First-principles data

Mn2SSe in R-3m, Sb substituting for Se, 1 in 7 by DFT-PBEsol (remark: doubtful) → total spin moment per cell 0.088 μ_B, max. atomic spin moment m<sub>s</sub> 3.884 μ_B
Pb2SeTe in P1, neutral Pb-on-Se antisite (site 2 of 3), 24-atom cell by WC (remark: doubtful: the moment doesn't fit the electron count, so bands are partly filled on this k-mesh) → total spin moment per cell 0.764 μ_B, max. atomic spin moment m<sub>s</sub> 0.078 μ_B
HfSiC<sub>2</sub> in P3m1, no. 156, Ga substituting for Si (Ga<sub>Si</sub>) (site 1 of 2), 25% Ga doping by AM05 (remark: doubtful) → total spin moment per cell 0.308 μ_B, max. atomic spin moment m<sub>s</sub> 0.099 μ_B
molybdenite (MoS<sub>2</sub>) in P6<sub>3</sub>/mmc, no. 194, Bi substituting for S (Bi<sub>S</sub>), +3.6% (0001) epitaxial strain, dopant fraction 1/16 by DFT-HSE06 (remark: doubtful) → total spin moment per cell 0.500 μ_B, max. atomic spin moment m<sub>s</sub> 0.107 μ_B
K<sub>4</sub>ZnP<sub>2</sub> in R-3m, no. 166, S substituting for P (S<sub>P</sub>), substitution level 1/8 by DFT-r2SCAN (remark: doubtful) → total spin moment per cell 0.126 μ_B, max. atomic spin moment m<sub>s</sub> 0.004 μ_B
AlB<sub>5</sub>N<sub>6</sub> in R3, no. 146, neutral B monovacancy (V<sub>B</sub>) (site 1 of 3), 48-atom host supercell by DFT-PBE → total spin moment per cell 1.032 μ_B, max. atomic spin moment m<sub>s</sub> 0.332 μ_B
In<sub>7</sub>GaN<sub>8</sub> in P3m1, no. 156, neutral In monovacancy (V<sub>In</sub>) (site 1 of 7), 48-atom host supercell by DFT-PBEsol → total spin moment per cell 3.028 μ_B, max. atomic spin moment m<sub>s</sub> 0.482 μ_B
ZnNi<sub>3</sub>O<sub>4</sub> in R-3m, no. 166, Ga substituting for Ni (Ga<sub>Ni</sub>), substitution level 1/12 by DFT-PBE (remark: doubtful: the moment doesn't fit the electron count, so bands are partly filled on this k-mesh) → total spin moment per cell 1.474 μ_B, max. atomic spin moment m<sub>s</sub> 1.318 μ_B
beta-ZrNCl, neutral native Zr interstitial (Zr<sub>i</sub>), 24-atom host supercell by PBE+D3(BJ) (remark: doubtful: the moment doesn't fit the electron count, so bands are partly filled on this k-mesh) → total spin moment per cell 2.222 μ_B, max. atomic spin moment m<sub>s</sub> 1.029 μ_B
Ga2ScN3 in P63mc, Cd substituting for Ga (site 1 of 2), 25% Cd by DFT-PBE → total spin moment per cell 1 μ_B, max. atomic spin moment m<sub>s</sub> 0.650 μ_B
MnSe in R-3m, no. 166, neutral native Mn interstitial (Mn<sub>i</sub>), 28-atom host supercell by DFT-PBE → total spin moment per cell 3 μ_B, max. atomic spin moment m<sub>s</sub> 4.134 μ_B
GeSi2N4 in Pm, S substituting for N (site 4 of 8), 6.25% S by DFT-PBEsol → total spin moment per cell 1 μ_B, max. atomic spin moment m<sub>s</sub> 0.089 μ_B
ScGaO<sub>3</sub> in C2/m, no. 12, N substituting for O (N<sub>O</sub>) (next to 1 Ga and 2 Sc), 16.7% N doping by DFT-PBE → total spin moment per cell 1 μ_B, max. atomic spin moment m<sub>s</sub> 0.283 μ_B
monoclinic NaOH in P2<sub>1</sub>/m, no. 11, Cl substituting for O (Cl<sub>O</sub>), substitution level 1/8 by DFT-PBE (remark: doubtful) → total spin moment per cell 0.122 μ_B, max. atomic spin moment m<sub>s</sub> 0.010 μ_B
AgPS<sub>3</sub> in C2/m, no. 12, neutral S on the Ag site (S<sub>Ag</sub>), 30-atom host supercell by MS2 → total spin moment per cell 1 μ_B, max. atomic spin moment m<sub>s</sub> 0.212 μ_B
SnSSe in P3m1, no. 156, Sb substituting for Se (Sb<sub>Se</sub>), -1.2% (0001) epitaxial strain, dopant fraction 1/9 by PBE+D3(BJ) (remark: doubtful) → total spin moment per cell 0.242 μ_B, max. atomic spin moment m<sub>s</sub> 0.039 μ_B
GaAlSb<sub>2</sub> in P3m1, no. 156, neutral Sb on the Ga site (Sb<sub>Ga</sub>), 36-atom host supercell by DFT-PBEsol (remark: doubtful) → total spin moment per cell 0.201 μ_B, max. atomic spin moment m<sub>s</sub> 0.013 μ_B
M'-YTaO<sub>4</sub> in P2/c, no. 13, Ti substituting for Ta (Ti<sub>Ta</sub>), substitution level 1/4 by DFT-PBE → total spin moment per cell 0.993 μ_B, max. atomic spin moment m<sub>s</sub> 0.131 μ_B
In<sub>2</sub>Al<sub>3</sub>As<sub>5</sub> in Cm, no. 8, neutral As monovacancy (V<sub>As</sub>) (next to 4 Al), 30-atom host supercell by PBEsol+D3(BJ) (remark: doubtful: the moment doesn't fit the electron count, so bands are partly filled on this k-mesh) → total spin moment per cell 0.533 μ_B, max. atomic spin moment m<sub>s</sub> 0.185 μ_B
Mg<sub>2</sub>ZnO<sub>3</sub> in C2/m, no. 12, Au substituting for Mg (Au<sub>Mg</sub>) (site 1 of 2), substitution level 1/12 by DFT-PBEsol → total spin moment per cell 1 μ_B, max. atomic spin moment m<sub>s</sub> 0.463 μ_B
TaWSSe<sub>3</sub> in P3m1, no. 156, Fe substituting for W (Fe<sub>W</sub>), substitution level 1/4 by DFT-HSE06 → total spin moment per cell 3.972 μ_B, max. atomic spin moment m<sub>s</sub> 3.557 μ_B
Ga<sub>3</sub>AlN<sub>2</sub>P<sub>2</sub> in Cmm2, no. 35, Zn substituting for Ga (Zn<sub>Ga</sub>) (site 2 of 2), 16.7% Zn doping by DFT (LDA) (remark: doubtful) → total spin moment per cell 0.294 μ_B, max. atomic spin moment m<sub>s</sub> 0.120 μ_B
MoSTe in P3m1, no. 156, N substituting for S (N<sub>S</sub>) (site 4 of 4), 25% N doping by rVV10 (remark: doubtful) → total spin moment per cell 0.264 μ_B, max. atomic spin moment m<sub>s</sub> 0.083 μ_B
SnSi4C5 in R3m, B substituting for C (site 1 of 5), 6.67% B by DFT-PBEsol (remark: doubtful) → total spin moment per cell 0.120 μ_B, max. atomic spin moment m<sub>s</sub> 0.020 μ_B
KHgAs in P63/mmc, neutral As vacancy, 24-atom cell by PBE+D3 (remark: doubtful) → total spin moment per cell 0.271 μ_B, max. atomic spin moment m<sub>s</sub> 0.013 μ_B
Ni<sub>3</sub>Cu<sub>3</sub>Sn<sub>2</sub> in P-6m2, no. 187, Co substituting for Cu (Co<sub>Cu</sub>), 11.1% Co doping by DFT-PBEsol (remark: doubtful) → total spin moment per cell 0.144 μ_B, max. atomic spin moment m<sub>s</sub> 0.113 μ_B
Ge<sub>7</sub>Si<sub>5</sub> in P3m1, no. 156, neutral Ge monovacancy (V<sub>Ge</sub>) (site 4 of 7), 48-atom host supercell by WC (remark: doubtful: the moment doesn't fit the electron count, so bands are partly filled on this k-mesh) → total spin moment per cell 0.664 μ_B, max. atomic spin moment m<sub>s</sub> 0.309 μ_B
W<sub>3</sub>MoSe<sub>6</sub>Te<sub>2</sub> in P3m1, no. 156, P substituting for Se (P<sub>Se</sub>) (site 1 of 6), 5.56% P doping by DFT (LDA) (remark: doubtful) → total spin moment per cell 0.001 μ_B, max. atomic spin moment m<sub>s</sub> 0.000 μ_B
ZnSnN<sub>2</sub> in R3m, no. 160, Ag substituting for Zn (Ag<sub>Zn</sub>), substitution level 1/7 by DFT-PBEsol (remark: doubtful: the moment doesn't fit the electron count, so bands are partly filled on this k-mesh) → total spin moment per cell 0.629 μ_B, max. atomic spin moment m<sub>s</sub> 0.108 μ_B
In<sub>2</sub>Ga<sub>2</sub>STe<sub>3</sub> in P3m1, no. 156, Mg substituting for In (Mg<sub>In</sub>) (next to 1 In and 3 S), 12.5% Mg doping by DFT (LDA) (remark: doubtful) → total spin moment per cell 0.256 μ_B, max. atomic spin moment m<sub>s</sub> 0.010 μ_B
open-framework Si (Si24) in Cmcm, no. 63, neutral Si vacancy (V<sub>Si</sub>) (site 2 of 3), 36-atom host supercell by DFT (LDA) (remark: doubtful: the moment doesn't fit the electron count, so bands are partly filled on this k-mesh) → total spin moment per cell 0.764 μ_B, max. atomic spin moment m<sub>s</sub> 0.339 μ_B
KNa<sub>2</sub>AsO<sub>4</sub> in I-42m, no. 121, Sn substituting for As (Sn<sub>As</sub>), substitution level 1/4 by DFT-PBEsol → total spin moment per cell 1 μ_B, max. atomic spin moment m<sub>s</sub> 0.166 μ_B